Computed values

r2SCAN with semicore states predicts that an O atom (bonded to 1 In, 1 Ga and 1 Zn at 1.84 to 2.08 Å) in low-density a-InGaZnO4 model with ρ = 5.24 g·cm⁻³ (defect-free, quenched sample 6) (remark: such values missed their lab check; a learned potential made the glass) has a nuclear quadrupole coupling constant C_Q of ¹⁷O of 4.89 MHz.